First-principles data

An O atom (bonded to 1 In, 1 Ga and 1 Zn; 3.26 Å from the defect) at an O vacancy holding one H (charge +1; as H on metal; the missing O was bonded to 1 In, 1 Ga and 1 Zn; nearest metals Ga at 1.8 Å, Zn at 1.9 Å, In at 2.3 Å, Ga at 3.2 Å and Ga at 3.5 Å) in amorphous oxide with a metal composition of In:Ga:Zn = 3:2:1 was studied in LAK on r2SCAN geometries (remark: such values missed their lab check; a learned potential made the glass), where its ¹⁷O quadrupolar coupling constant C_Q equals 3.61 MHz.
Within DD-r2SCAN, the complex formed by substitutional In and substitutional Ga in alpha-germanium (total spin moment of 0 μB in the 0 charge state and 1 μB in the -1 charge state) (remark: the pair isn't bound at some charges; such values missed their lab check) is found to have an effective phonon frequency ħΩ for charge state 0 in the 0/-1 configuration coordinate diagram of 14 meV, a reorganization energy in charge state -1, from the optimized geometry of charge state 0 of 0.10 eV, a S (q = -1, from the q = 0 geometry) of 5.5, an effective phonon frequency ħΩ for charge state -1 in the 0/-1 configuration coordinate diagram of 17 meV and a spectral width of the emission at T = 0 K (e⁻ capture, initial q = 0) of 0.10 eV.